DFT results

a freestanding (-111)-oriented monoclinic Hf₀.₅Zr₀.₅O₂ (P21/c) thin film with a thickness of 6 cation layers (Hf and Zr in alternate planes, bare, doped with 2 Dy for Hf and 1 O vacancy per 44 Å² cell, dopants in the second cation layer) was studied in one-shot HSE06 on r²SCAN+rVV10 orbitals and geometries (remark: the same calculation in r2SCAN+rVV10 missed its lab check; includes a move of the O vacancy to the surface), where its segregation energy from the film's middle (negative if favorable) equals -0.456 eV per Dy.